Calculated properties

ordered ZnAs0.75P1.25 [P1]
functional: HSE06 hybrid DFT
theoretical minimum direct band gap: 2.458 eV

Y3ScGa2Se6 [Cm], -0.8% biaxial strain in the (100) plane
functional: HISS
theoretical energy gap: 0.00 eV

ZrPd2Cu [I4/mmm]
functional: MS0
electronic DOS in a window of about ±0.2 eV centered on the Fermi energy: 0.370 states/eV per atom
avg. Fermi velocity vF: 5.371 10⁵ m/s

Al2CoCuPt2Ti2 [P-4m2]
functional: r2SCAN meta-GGA
remark: not the ground state
magnetic moment per atom: 0.26 Bohr magnetons per atom

AuPbSb [F-43m], using the AuSnSb cell parameters
functional: DFT-LDA
electronic DOS in a window of about ±0.2 eV centered on the Fermi energy: 0.295 states/eV per atom
avg. Fermi velocity vF: 7.606 10⁵ m/s

paramontroseite O2V [Pnma], [001] axis strained uniaxially by -2%
functional: HSE06 hybrid DFT
magnetic moment per atom: 0.33 Bohr magnetons per atom

Co5Pt4 [I4/mmm]
functional: DFT (PBEsol)
formation enthalpy: -0.07 eV per atom

B20 MnSi [P213]
functional: revTPSS
magnetic moment per atom: 0.50 Bohr magnetons per atom
observed: saturation moment per atom 0.2 μB (magnetization measurement)

K2O, sheet
functional: r2SCAN meta-GGA
average nearest-neighbor distance ⟨dNN⟩: 2.630 angstrom
vertical distance between the top and bottom atoms: 2.267 angstrom
unit cell dimension a: 4.111 angstrom
average distance from the K site to its 3 nearest neighbors: 2.630 angstrom

ordered FeTe0.5Se0.5S [Pm], (100) in-plane biaxial strain of +3%
functional: r2SCAN meta-GGA
mean atomic volume: 17.1 Å3/atom

Al2GaIn3PSb5 [Cm]
functional: DFT (PBEsol)
remark: doubtful: the gap is so narrow that the bands may be inverted
me*: 0.03 mₑ

vacancy-ordered double perovskite Cl6Rb2Sn, using the Cs2SnCl6 cell parameters
functional: AM05
G_Hill: 4.27 GPa
Young's modulus (Voigt–Reuss–Hill average): 10.58 GPa
stiffness matrix element C11: 11.73 GPa
stiffness matrix element C12: 4.26 GPa
stiffness matrix element C44: 4.67 GPa